DFT results

Formula & Space group & Case & experiment & Theory & Remark & Result \\
\hline
orthorhombic ordered Cd$_{0.5}$Zn$_{0.5}$O (010) & Pna2$_1$ & - & - & DFT (r2SCAN) & - & E$_{surf}$ 1.0 J m⁻² \\
triclinic Mo$_4$Sb$_2$O$_{17}$ & P$\bar{1}$ & - & - & DFT (r2SCAN) & - & mass per unit volume 5.26 g/cm^3; energy relative to the most stable decomposition products 24 meV per atom; cohesive energy per atom 5.15 eV atom⁻¹ \\
monoclinic InTeI & P2$_1$/c & substitutional Mg impurity at the In site & - & the study of a defect (r2SCAN+rVV10, against HSE06's band edges, with one trapped carrier's self-interaction removed) & - & E$_{form}$ (mid-gap Fermi level, growth conditions favoring the defect) 0.94 eV; peak emission energy E$_{em}$ of the defect 0.79 eV; classical capture barrier height in the configuration coordinate diagram 0.20 eV \\
orthorhombic TlNiO$_3$ (100) & Pnma & - & - & DFT (r2SCAN) & - & E$_{surf}$ 1.2 J m⁻² \\
TlGaO2(OH)2 & Cm & - & - & r2SCAN+rVV10 & - & shear modulus of elasticity 30 GPa; Young's modulus 82 GPa \\
MoO$_3$-II & P2$_1$/m & - & MoO3 (molybdite, Pnma): density = 4.72 g/cm³ (calculated from X-ray cell) & DFT (PBEsol) & - & mass per unit volume 4.32 g/cm^3; energy relative to the most stable decomposition products 38 meV per atom \\
AgScCl4 & Cmmm & (310) surface & - & DFT (r2SCAN) & - & E$_{surf}$ 0.1 J m⁻² \\
hexagonal CrRu$_3$ (10$\bar{1}$2) & P6$_3$/mmc & - & - & DFT (r2SCAN) & - & workfunction 4.3 eV \\
K2ZnZrSeS3 & P1 & - & - & hybrid DFT (HSE06) & - & calculated electronic band gap 3.8 eV \\
C15 NbCo2 & Fd-3m & (211) surface & - & DFT (r2SCAN) & - & workfunction 4.4 eV \\
cubic VCoRuGa & F$\bar{4}$3m & - & - & DFT (r2SCAN) & - & shear modulus of elasticity 83 GPa; Young's modulus 222 GPa \\
AgGa(CO3)2 & R-3 & (0001) surface, another cut & - & r2SCAN+rVV10 & may be polar & E$_{surf}$ 1.1 J m⁻² \\
tetragonal MoSi & P4/nmm & - & - & DFT (r2SCAN) & - & calculated electronic band gap 0.0 eV \\
trigonal Hf$_3$C$_2$As$_2$ & P$\bar{3}$m1 & - & - & DFT (r2SCAN) & - & shear modulus of elasticity 88 GPa; Young's modulus 225 GPa \\
rhombohedral CdSnO$_3$ & R3c & - & - & DFT (r2SCAN) & - & net magnetic moment μ 0.0 μB/atom \\
Sr2Cd2As2S & R-3m & - & - & r2SCAN+rVV10 & - & formation enthalpy -1.3 eV atom⁻¹ \\
Ca3Hf2O7 & Cmc21 & ion: Mn2+ & - & r2SCAN+U, scaled to measurement & - & r²SCAN+U emission energy E$_{em}$ of Mn²⁺ 2.04 eV \\
tetragonal Hf$_3$GeO$_8$ & I$\bar{4}$2m & - & - & hybrid DFT (HSE06) & - & calculated smallest direct gap 6.10 eV; calculated E$_{gap}$ with SO coupling 6.10 eV \\
triclinic BiMn$_3$(IO$_3$)(SeO$_3$)$_7$ & P1 & - & - & hybrid DFT (HSE06) & - & mass per unit volume 4.17 g/cm^3; energy relative to the most stable decomposition products 49 meV per atom \\
ReB2-type RuB2 & P63/mmc & - & RuB2 (Pmmn): density = 7.567 g/cm³ (X-ray) & DFT (r2SCAN) & - & mass per unit volume 7.65 g/cm^3; energy relative to the most stable decomposition products 15 meV per atom; cohesive energy per atom 6.50 eV atom⁻¹; D(E$_F$) 0.35 per eV per atom \\
rhombohedral NaYZn(SO$_4$)$_3$ & R3c & - & - & DFT (r2SCAN) & - & mass per unit volume 3.00 g/cm^3; energy relative to the most stable decomposition products 33 meV per atom; cohesive energy per atom 4.74 eV atom⁻¹ \\
monoclinic CuGaSe$_2$ & P2/m & - & - & hybrid DFT (HSE06) & - & HSE06 band gap of the free-standing monolayer 1.88 eV \\
orthorhombic CdMn$_3$Si$_2$O$_8$ & Pmn2$_1$ & - & - & r2SCAN+U & - & net magnetic moment μ 0.0 μB/atom \\
tetragonal BaHfSbP & P4/nmm & - & - & hybrid DFT (HSE06) & - & calculated electronic band gap 0.0 eV \\